DFT results

- Si dangling bond (backed by three O) with added OH near the interface of SiO2 on Si(001), 3.1 Å from interface 1 on the amorphous SiO<sub>2</sub> side: HISS (remark: one site in one model; shallow levels aren't counted; a lower structure may be missing) stable charge q for E<sub>V</sub> ≤ E<sub>F</sub> ≤ E<sub>C</sub> of Si 0.00 e